First-principles data

Q: What does GAM give for a neutral Sr monovacancy in CeSrN2 in R-3m (28-atom cell)?
A: The total spin moment ms of the cell is 1.999 μB and the largest local spin magnetic moment μ_spin is 0.155 μB.

Q: What does mBEEF give for Te substituting for Br (site 1 of 3) in ZrIBr2 in Amm2 (1 in 16) (remark: doubtful: it includes the strain energy of another functional's geometry)?
A: The substitutional energy is 1.1 eV.

Task: estimate the HSEsol result for a neutral Zn monovacancy in Zn4Cu2Mg in I4/mmm (28-atom cell).
Answer: density of states N(E) averaged over approximately EF ± 0.4 eV 0.241 states/eV per atom

Q: What does rVV10 give for a neutral Cl self-interstitial in W6PCl17 in Imm2 (24-atom cell)?
A: The total spin moment ms of the cell is 1.002 μB and the largest local spin magnetic moment μ_spin is 0.638 μB.

Task: estimate the HISS+SOC result for the (010) surface of Hg3S2Se in Cmc21 (3.6 Å film).
Answer: calculated energy band gap 2.0 eV

Q: What does GGA-PBEsol give for a neutral K monovacancy (5-fold site) in ThK4O4 in C2/m (27-atom cell)?
A: The total spin moment ms of the cell is 1 μB and the largest local spin magnetic moment μ_spin is 0.150 μB.

Q: What does HSE give for a neutral Cu interstitial in SnAl2O4 in Ama2 (42-atom cell, from the pure elements)?
A: The defect formation energy is 3.0 eV.

Task: estimate the r²SCAN result for a Co5Fe(110) slab in P4/mmm (6.9 Å film) (remark: doubtful: it includes the strain energy of another functional's geometry).
Answer: surface energy per unit area 2.5 J m⁻²